Computed values

DFT-PBEsol predicts that GeSSe (P2_1/m, no. 11) (remark: doubtful) has a density of electronic states g(E) within roughly 0.2 eV on either side of the Fermi level of 0.134 states/eV per atom.
DFT-PBE gives L12 TaCo3 (Pm-3m, no. 221) a density of electronic states g(E) within roughly 0.2 eV on either side of the Fermi level of 0.991 states/eV per atom and an avg. Fermi velocity vF of 2.450 10⁵ m/s.